First-principles data

Within rev-vdW-DF2//r2SCAN+rVV10, the reaction Hf(py)* + 4 F* → HfF4(py)(g) (py = pyridine) at the added Hf atom (originally bonded to 6 F) on HfF4(100) with one added HfF4 unit (1.52 nm² cell) (remark: not checked against measurements) is found to have an E_des(etch product) of 1.85 eV.

Within rev-vdW-DF2//r2SCAN+rVV10, the reaction Hf(Me2amd)2* + 2 F* → Hf vacancy + HfF2(Me2amd)2(g) (Me2amd = N,N'-dimethylacetamidinate) at a top Hf atom (originally bonded to already come out onto the surface, 6.3 Å from its site, and has 6 F) on fluorinated m-HfO2(-111) with 18.3 F/nm² (in a rebuilt form of the surface, 1.31 nm² cell) (remark: not checked against measurements; includes a rearrangement of the surface; the surface has many rebuilt forms, and lower ones may exist; the surface is metastable, as it has a lower form) is found to have an E_des(etch product) of 3.41 eV.

Within RPBE//r2SCAN+rVV10, the reaction Y(C2H5)* + 2 F* → Y vacancy + YF2(C2H5)(g) at a top Y atom (originally bonded to 8 F) on YF3(010) (1.66 nm² cell) (remark: not checked against measurements) is found to have an E_des(etch product) of 3.04 eV.

Within rev-vdW-DF2//r2SCAN+rVV10, the reaction Zr(acac)3* + F* → Zr vacancy + ZrF(acac)3(g) at a top Zr atom (originally bonded to 6 F) on β-ZrF4(100) slab (1.54 nm² cell) (remark: not checked against measurements; a state may be metastable; crowded by its periodic images) is found to have an E_des(etch product) of 3.18 eV.

The reaction HfI* + 3 Cl* → Hf vacancy + HfCl3I(g) at a top Hf atom (originally bonded to 4 O and 3 Cl) on chlorine-terminated m-HfO2(-111) with a Cl surface density of 9.2 nm⁻² (1.31 nm² cell) was studied in HSE06-D3(BJ)//r2SCAN+rVV10 (remark: not checked against measurements; includes the strain of a crowded layer; may include a rearrangement of the surface), where its E_des(etch product) equals 1.85 eV.

The reaction InI* + 2 F* → In vacancy + InF2I(g) at a top In atom (originally bonded to 3 O and 3 F) on fluorinated bixbyite In2O3(111), with 3.4 F per nm² (1.78 nm² cell) was studied in ωB97M-V//r2SCAN+rVV10 (remark: not checked against measurements), where its E_des(etch product) equals 6.28 eV.

The reaction LaBr3* → La vacancy + LaBr3(g) at a top La atom (originally bonded to 9 F) on LaF3(0001) (1.33 nm² cell) was studied in ωB97M-V//r2SCAN+rVV10 (remark: not checked against measurements), where its E_des(etch product) equals 7.27 eV.

Within RPBE//r2SCAN+rVV10, the reaction MgH2* → Mg vacancy + MgH2(g) at a top Mg atom (originally bonded to 5 Cl) on MgCl2(10-14) (1.56 nm² cell) (remark: not checked against measurements) is found to have an E_des(etch product) of 2.00 eV.

The reaction Sc(CH3)2* + F* → Sc vacancy + ScF(CH3)2(g) at a top Sc atom (originally bonded to 6 F) on ScF3(100) (6-fold coordinated site) (1.62 nm² cell) was studied in RPBE//r2SCAN+rVV10 (remark: not checked against measurements; includes a rearrangement of the surface; the vacancy's form may be peculiar to r2SCAN+rVV10), where its E_des(etch product) equals 3.45 eV.

The reaction Al(NMe2)3* → Al vacancy + Al(NMe2)3(g) at a top Al atom (originally bonded to 2 O and 2 F) on F-covered amorphous Al2O3 (7.2 F atoms/nm²) (1.11 nm² cell) was studied in r2SCAN+rVV10 (remark: not checked against measurements; a state may be metastable; one patch of a glass that a learned potential made; the surface is metastable, as it has a lower form), where its E_des(etch product) equals 3.13 eV.

The reaction Zr(CO)2* + 4 F* → Zr vacancy + ZrF4(CO)2(g) at a top Zr atom (originally bonded to 6 F) on β-ZrF4(-111) slab (1.80 nm² cell) was studied in RPBE//r2SCAN+rVV10 (remark: not checked against measurements; a state may be metastable), where its E_des(etch product) equals -0.14 eV.

The reaction Hf(hfac)3* + F* → Hf vacancy + HfF(hfac)3(g) at a top Hf atom (originally bonded to 6 F) on amorphous-state HfOF2 (1.39 nm² cell) was studied in r2SCAN+rVV10 (remark: not checked against measurements; a state may be metastable; crowded by its periodic images; one site of one small amorphous model), where its E_des(etch product) equals 3.04 eV.